DFT results

Compound & Symmetry & Method & Result \\
\hline
BSeBr & P21/c, #14 & r2SCAN+rVV10 & volume 25.2 Å³ per atom \\
Ga5Ni2Sr & Immm, #71 & r²SCAN & highest vibration at Γ, without the longitudinal shift 316 cm⁻¹; lowest optical vibration 49 cm⁻¹; frequency of Sr in step with its own copies 114 cm⁻¹ \\